With r2SCAN, we obtain for OsNi$_{3}$La$_{2}$Si$_{4}$ (No. 115) a Bader volume averaged over La sites of 19.6 Å³, a Bader volume averaged over Ni sites of 14.5 Å³, a Bader volume averaged over Os sites of 22.7 Å³ and a Bader volume averaged over Si sites of 14.7 Å³. With r2SCAN+U, we obtain for InFeBa$_{2}$O$_{6}$ (No. 225) a Bader volume averaged over Ba sites of 21.0 Å³, a Bader volume averaged over Fe sites of 6.5 Å³, a Bader volume averaged over In sites of 10.9 Å³ and a Bader volume averaged over O sites of 12.3 Å³. With r2SCAN+rVV10, we obtain for PaTlBr$_{6}$ (No. 12) a Bader volume averaged over Tl sites of 33.6 Å³, a Bader volume averaged over Pa sites of 18.9 Å³ and a Bader volume averaged over Br sites of 39.8 Å³. Calculations on MnBe$_{2}$F$_{6}$ (No. 15) with r2SCAN+U yield a Bader volume averaged over Be sites of 1.3 Å³, a Bader volume averaged over Mn sites of 10.4 Å³ and a Bader volume averaged over F sites of 15.1 Å³. Calculations on TiSn2V2S6 (C2/m) with r2SCAN yield a Bader volume averaged over Ti sites of 8.8 Å³, a Bader volume averaged over Sn sites of 26.9 Å³, a Bader volume averaged over V sites of 9.7 Å³ and a Bader volume averaged over S sites of 24.6 Å³. Calculations on GaTi5Se8 (P1) with r2SCAN yield a Bader volume averaged over Ga sites of 26.3 Å³, a Bader volume averaged over Ti sites of 10.3 Å³ and a Bader volume averaged over Se sites of 28.2 Å³. Calculations on Ru$_{2}$Sr$_{4}$O$_{9}$ (No. 150) with r2SCAN yield a Bader volume averaged over Sr sites of 16.6 Å³, a Bader volume averaged over Ru sites of 9.9 Å³ and a Bader volume averaged over O sites of 14.6 Å³. Calculations on UFeB4 (Pbam) with r2SCAN yield a Bader volume averaged over U sites of 16.3 Å³, a Bader volume averaged over Fe sites of 9.5 Å³ and a Bader volume averaged over B sites of 7.9 Å³.